| Formula | Symmetry | Case | Functional | Near-Fermi-level density of states (DOS, window half-width ≈ 0.4 eV) [states/eV per atom] |
|---|---|---|---|---|
| B11 TiAu | P4/nmm | Cu(Au), 1-in-16 replacement | r²SCAN | 0.535 |
| Au9CuIn2 | P4/mmm | neutral Au(i), 24-site supercell | r2SCAN+SOC | 0.299 |